Simulation summary

crystal  space group  method  result
Ba2BiGaPd6  C2/m  r2SCAN meta-GGA  electron occupation of the 5p subshell per barium atom 6.0; barycentre of the filled part of the Ba 5p band referenced to the Fermi energy -13.61 eV; electron occupation of the 4d subshell per palladium atom 9.5; barycentre of the filled part of the Pd 4d band referenced to the Fermi energy -2.67 eV; electron occupation of the 4s subshell per gallium atom 1.3; barycentre of the filled part of the Ga 4s band referenced to the Fermi energy -6.82 eV
Ca6InPd5  Immm  r2SCAN meta-GGA  electron occupation of the 4d subshell per palladium atom 9.7; barycentre of the filled part of the Pd 4d band referenced to the Fermi energy -2.72 eV; electron occupation of the 5s subshell per indium atom 1.6; barycentre of the filled part of the In 5s band referenced to the Fermi energy -5.46 eV; electron occupation of the 5p subshell per indium atom 2.8; barycentre of the filled part of the In 5p band referenced to the Fermi energy -1.78 eV
CaCuO8W2  P-1  r2SCAN+U  electron occupation of the 3d subshell per copper atom 9.2; band center ε_3d − E_VBM of occupied Cu states -3.17 eV; electron occupation of the 5d subshell per tungsten atom 3.0; band center ε_5d − E_VBM of occupied W states -4.00 eV; electron occupation of the 2p subshell per oxygen atom 4.9; band center ε_2p − E_VBM of occupied O states -2.43 eV
Sr6Pd3Au  P21/m  r2SCAN meta-GGA  electron occupation of the 4d subshell per palladium atom 9.7; barycentre of the filled part of the Pd 4d band referenced to the Fermi energy -2.71 eV; electron occupation of the 5d subshell per gold atom 9.9; barycentre of the filled part of the Au 5d band referenced to the Fermi energy -4.68 eV
Eu2H6Ni  I4/mmm  r2SCAN meta-GGA  electron occupation of the 1s subshell per hydrogen atom 1.1; barycentre of the filled part of the H 1s band referenced to the Fermi energy -4.82 eV
LiNb8O14  Pbam  r2SCAN meta-GGA  electron occupation of the 4d subshell per niobium atom 3.1; barycentre of the filled part of the Nb 4d band referenced to the Fermi energy -3.84 eV; electron occupation of the 2p subshell per oxygen atom 4.9; barycentre of the filled part of the O 2p band referenced to the Fermi energy -4.97 eV
RhPdZnGa  F-43m  r2SCAN meta-GGA  electron occupation of the 4d subshell per rhodium atom 8.6; barycentre of the filled part of the Rh 4d band referenced to the Fermi energy -2.80 eV; electron occupation of the 4d subshell per palladium atom 9.4; barycentre of the filled part of the Pd 4d band referenced to the Fermi energy -3.96 eV; electron occupation of the 3d subshell per zinc atom 10; barycentre of the filled part of the Zn 3d band referenced to the Fermi energy -7.79 eV
Ba5Fe3O15W2  C2/m  r2SCAN+U  electron occupation of the 2p subshell per oxygen atom 5.1; band center ε_2p − E_VBM of occupied O states -3.66 eV
Co5Al3  Cmmm  r2SCAN meta-GGA  electron occupation of the 3d subshell per cobalt atom 7.9; barycentre of the filled part of the Co 3d band referenced to the Fermi energy -2.40 eV; electron occupation of the 3p subshell per aluminum atom 2.5; barycentre of the filled part of the Al 3p band referenced to the Fermi energy -4.25 eV
BiBr6In3  P21/c  r2SCAN+rVV10  electron occupation of the 4p subshell per bromine atom 5.3; band center ε_4p − E_VBM of occupied Br states -2.80 eV
As2Pd8Si  C2/m  r2SCAN meta-GGA  electron occupation of the 4d subshell per palladium atom 9.3; barycentre of the filled part of the Pd 4d band referenced to the Fermi energy -3.14 eV; electron occupation of the 3p subshell per silicon atom 2.7; barycentre of the filled part of the Si 3p band referenced to the Fermi energy -4.34 eV; electron occupation of the 4s subshell per arsenic atom 1.6; barycentre of the filled part of the As 4s band referenced to the Fermi energy -12.14 eV
InSc2Zn  P4/mmm  r2SCAN meta-GGA  electron occupation of the 5p subshell per indium atom 2.8; barycentre of the filled part of the In 5p band referenced to the Fermi energy -2.48 eV
Cu14MgSi  Amm2  r2SCAN meta-GGA  electron occupation of the 3d subshell per copper atom 9.8; barycentre of the filled part of the Cu 3d band referenced to the Fermi energy -3.13 eV; electron occupation of the 3p subshell per silicon atom 3.6; barycentre of the filled part of the Si 3p band referenced to the Fermi energy -4.41 eV
C16H28N2NiO10S4  P-1  r2SCAN+rVV10  electron occupation of the 2p subshell per carbon atom 2.5; band center ε_2p − E_VBM of occupied C states -6.05 eV; electron occupation of the 2p subshell per oxygen atom 4.7; band center ε_2p − E_VBM of occupied O states -4.92 eV; electron occupation of the 3p subshell per sulfur atom 4.3; band center ε_3p − E_VBM of occupied S states -2.98 eV
Cl6InPbRb  P-31c  r2SCAN+rVV10  electron occupation of the 4p subshell per rubidium atom 6.0; band center ε_4p − E_VBM of occupied Rb states -8.69 eV; electron occupation of the 6s subshell per lead atom 2.0; band center ε_6s − E_VBM of occupied Pb states -5.54 eV; electron occupation of the 6p subshell per lead atom 1.2; electron occupation of the 5s subshell per indium atom 0.8
AcBiCdO  P4/nmm  r2SCAN+rVV10  electron occupation of the 6d subshell per actinium atom 1.3; band center ε_6d − E_VBM of occupied Ac states -4.16 eV; electron occupation of the 5f subshell per actinium atom 0.4; band center ε_5f − E_VBM of occupied Ac states -3.66 eV; electron occupation of the 4d subshell per cadmium atom 10; band center ε_4d − E_VBM of occupied Cd states -9.44 eV
Cl4Cs2Sr  Pbam  r2SCAN+rVV10  electron occupation of the 5p subshell per cesium atom 6.0; band center ε_5p − E_VBM of occupied Cs states -5.70 eV; electron occupation of the 3p subshell per chlorine atom 5.8; band center ε_3p − E_VBM of occupied Cl states -0.57 eV
K3Sb2Te6Y  C2/m  r2SCAN+rVV10  electron occupation of the 3p subshell per potassium atom 6.0; band center ε_3p − E_VBM of occupied K states -13.96 eV; electron occupation of the 4d subshell per yttrium atom 1.8; electron occupation of the 5s subshell per antimony atom 2.0; band center ε_5s − E_VBM of occupied Sb states -8.26 eV; electron occupation of the 5p subshell per antimony atom 2.6
Ni3Mn2Nb(PO4)6  P1  r2SCAN+U  electron occupation of the 3d subshell per nickel atom 8.1; band center ε_3d − E_VBM of occupied Ni states -2.46 eV; electron occupation of the 3d subshell per manganese atom 4.9; band center ε_3d − E_VBM of occupied Mn states -3.90 eV; electron occupation of the 4d subshell per niobium atom 2.5; band center ε_4d − E_VBM of occupied Nb states -5.40 eV
OsRuSb4  P2/m  r2SCAN meta-GGA  electron occupation of the 5p subshell per antimony atom 3.2; band center ε_5p − E_VBM of occupied Sb states -3.28 eV
K4MnAs2S8  P2/c  r2SCAN+rVV10  electron occupation of the 4p subshell per arsenic atom 2.8; electron occupation of the 3p subshell per sulfur atom 4.8; band center ε_3p − E_VBM of occupied S states -2.34 eV
Al3Ta  I4/mmm  r2SCAN meta-GGA  electron occupation of the 5d subshell per tantalum atom 4.5; barycentre of the filled part of the Ta 5d band referenced to the Fermi energy -2.73 eV; electron occupation of the 3p subshell per aluminum atom 2.1; barycentre of the filled part of the Al 3p band referenced to the Fermi energy -4.49 eV
AsBiCNa2O7  P21/m  r2SCAN meta-GGA  electron occupation of the 4s subshell per arsenic atom 0.5; band center ε_4s − E_VBM of occupied As states -8.25 eV; electron occupation of the 4p subshell per arsenic atom 1.2; band center ε_4p − E_VBM of occupied As states -4.69 eV; electron occupation of the 2p subshell per oxygen atom 4.9; band center ε_2p − E_VBM of occupied O states -2.70 eV
AlCu6Sr2Zn  C2/m  r2SCAN meta-GGA  electron occupation of the 3d subshell per copper atom 9.8; barycentre of the filled part of the Cu 3d band referenced to the Fermi energy -3.15 eV; electron occupation of the 3d subshell per zinc atom 10; barycentre of the filled part of the Zn 3d band referenced to the Fermi energy -7.47 eV; electron occupation of the 3p subshell per aluminum atom 3.0; barycentre of the filled part of the Al 3p band referenced to the Fermi energy -2.54 eV
9R-BaMnO3  R-3m  r2SCAN+U  electron occupation of the 5p subshell per barium atom 5.9; band center ε_5p − E_VBM of occupied Ba states -10.37 eV; electron occupation of the 3d subshell per manganese atom 4.8; band center ε_3d − E_VBM of occupied Mn states -3.67 eV; electron occupation of the 2p subshell per oxygen atom 5.1; band center ε_2p − E_VBM of occupied O states -2.18 eV
Ba4GaNbO8  P21/c  r2SCAN meta-GGA  electron occupation of the 4d subshell per niobium atom 2.6; band center ε_4d − E_VBM of occupied Nb states -3.09 eV; electron occupation of the 2p subshell per oxygen atom 5.2; band center ε_2p − E_VBM of occupied O states -1.39 eV
SrPtAuSb2  P21/m  r2SCAN meta-GGA  electron occupation of the 5d subshell per platinum atom 9.1; barycentre of the filled part of the Pt 5d band referenced to the Fermi energy -3.81 eV; electron occupation of the 5d subshell per gold atom 9.7; barycentre of the filled part of the Au 5d band referenced to the Fermi energy -4.78 eV; electron occupation of the 5s subshell per antimony atom 1.8; barycentre of the filled part of the Sb 5s band referenced to the Fermi energy -9.73 eV
BaSn2Zn  Cmcm  r2SCAN meta-GGA  electron occupation of the 5p subshell per barium atom 6.0; barycentre of the filled part of the Ba 5p band referenced to the Fermi energy -14.00 eV; electron occupation of the 3d subshell per zinc atom 10; barycentre of the filled part of the Zn 3d band referenced to the Fermi energy -7.77 eV; electron occupation of the 5s subshell per tin atom 1.6; barycentre of the filled part of the Sn 5s band referenced to the Fermi energy -7.42 eV
Ir2MgY3  P4/mmm  r2SCAN meta-GGA  electron occupation of the 4d subshell per yttrium atom 2.2; barycentre of the filled part of the Y 4d band referenced to the Fermi energy -2.40 eV; electron occupation of the 5d subshell per iridium atom 8.1; barycentre of the filled part of the Ir 5d band referenced to the Fermi energy -2.56 eV
CaPd4  I4/m  r2SCAN meta-GGA  electron occupation of the 4d subshell per palladium atom 9.5; barycentre of the filled part of the Pd 4d band referenced to the Fermi energy -2.21 eV
C2H3BF4LiN  P21/c  r2SCAN+rVV10  electron occupation of the 2p subshell per boron atom 0.8; band center ε_2p − E_VBM of occupied B states -5.04 eV; electron occupation of the 2p subshell per carbon atom 3.0; band center ε_2p − E_VBM of occupied C states -2.91 eV; electron occupation of the 2p subshell per nitrogen atom 3.6; band center ε_2p − E_VBM of occupied N states -1.05 eV
Ba2CdH6O6  P21/c  r2SCAN meta-GGA  electron occupation of the 1s subshell per hydrogen atom 0.3; band center ε_1s − E_VBM of occupied H states -4.96 eV